Formula; Case; Method; r_Ti–Cl (bond cleaved in the reaction) [Å]; Mayer bond order for the titanium–chlorine bond that undergoes cleavage in the reaction; r_H–O (bond cleaved in the reaction) [Å]; Mayer bond order for the hydrogen–oxygen bond that undergoes cleavage in the reaction; r(Ti–O) for the bond made in the reaction [Å]; Mayer bond order of the Ti–O bond formed in the reaction
pre-reaction complex of the gas-phase protolysis Ti(OH)Cl3 + H2O → Ti(OH)2Cl2 + HCl; spin singlet; ωB97X-D3(BJ); 2.25; 0.99; 0.97; 0.95; 2.29; 0.35